Calculated properties

According to MACE-MPA-0 (machine-learned potential), a neutral missing Al atom (VAl) (next to 3 N and 1 P) in monoclinic In2Al2N3P [Pm] (32-atom supercell, elemental reference states) has an E_form of 2.84 eV.

According to r2SCAN, a neutral Al vacancy (next to 6 Al, 2 Pt, 4 Rh and 2 Ru) in RuRhPtAl3 [Amm2] (24-atom cell, from the pure elements) has an E_form of 2.88 eV.

According to r2SCAN-L, a neutral missing vanadium atom (Va_V) (next to 8 V) in cubic V3Ir [Fm-3m] (supercell size: 32 atoms, chemical potential limit: V-rich) (remark: doubtful: it includes the strain energy of another functional's geometry) has an E_form of 1.60 eV.

According to MACE-MPA-0+D3(BJ) (machine-learned potential), a neutral Zn-on-Ti antisite (ZnTi) in tetragonal zinc titanium nitride [I-42d] (40-atom supercell, elemental reference states) has an E_form of 5.14 eV.

At the HSE06 level, a neutral missing Au atom (VAu) in cubic PtPdAuBi [F-43m] (32-atom supercell, elemental reference states) (remark: doubtful: it includes the strain energy of another functional's geometry) shows an E_form of 0.53 eV.

According to SevenNet-l3i5 (machine-learned potential), a neutral missing P atom (VP) in hexagonal Ti4C2SbP [P-6m2] (32-atom supercell, elemental reference states) has an E_form of 1.89 eV.

At the PET-OMat-S (machine-learned potential) level, a neutral Ga-on-Rh antisite (8-fold site) in CrRh4Ga3 [R-3m] (32-atom cell, from the pure elements) shows an E_form of 1.69 eV.

At the PET-OMAD-S (machine-learned potential) level, a neutral Pt-on-In antisite in Pt6CuIn [P4/mmm] (32-atom cell, from the pure elements) shows an E_form of 1.39 eV.